Compound	Symmetry	System	Theory	Remark	Result	measured
GdS	Fm-3m	neutral S interstitial, 32-atom cell, Gd-rich	PET-OMat-S (machine-learned potential)	not the ground state	formation energy E_f 5.86 eV	-
1T-stannic selenide	-	isolated sheet, 1 layer	PBE+D3	-	valence band maximum below the vacuum level 6.00 eV	-
TiMo2	Fmmm	(010) surface, 4.6 Å film	PET-OMAD-S (machine-learned potential)	-	surface energy σ 2.46 J/m2	-
BiFe2AlO6	R3	neutral Li interstitial, 40-atom cell	DFT-PBE	-	total magnetization of the cell 1 μ_B; largest atomic spin magnetic moment 3.466 μ_B	-
3R-tungsten(IV) sulfide	-	-	rev-vdW-DF2	-	theoretical direct band gap 1.929 eV	smallest direct gap = 2.06 eV (3R, 77 K, A exciton transition energy, exciton binding not added)
α-elemental tantalum (110) surface	-	11.6 Å film	DFT-PBE	doubtful: it includes the strain energy of another functional's geometry	surface energy σ 2.35 J/m2	Ta (bcc, Im-3m): mean surface energy = 2.8 J/m²
Sn3SSe2	P-3m1	(10-10) surface, 14.4 Å film	DFT-PBEsol	-	E_vac − E_CBM 4.28 eV	-
Na6ZnSn2	C2/m	-	PBE+D3(BJ)	-	D(E) averaged from about 0.2 eV below to about 0.2 eV above E_F 0.106 states/eV per atom	-